compound  space group  system  method  remark  result  lab value
Pd  Fm-3m  -  DFT (PBE)  -  compression modulus 168 GPa  bulk modulus = 193 GPa (fcc, 298 K, from elastic constants)
Pb2HfTiO6  P4mm  -  rev-vdW-DF2  doubtful  conduction-band effective mass 1.02 m0  -
AlBN2  P3m1  -  DFT (PBEsol)  -  static dielectric constant κ 10.3  -
Mo3 Se12 W1  #6  -  rVV10  -  V/N 27.8 A^3/atom  -
Pb3 Se1 Si1  #156  -  DFT (PBE)  doubtful  average nearest-neighbor distance at the 10-coordinate Pb site 3.585 Å  -
Mo1 Ti1  #65  uniaxial [010] strain of +1%, laterally clamped  DFT (PBE)  -  lowest optical-branch frequency at the BZ center (negative for an imaginary mode) 163.9 cm^-1  -
Li2 Nb1 O6 Ta1  #146  -  DFT (PBE)  doubtful  conduction-band effective mass 1.43 m0  -
Hf1 O4 Si1  #109  -  revTPSS  -  direction-averaged hole mass mh (harmonic mean) 1.695 m0  -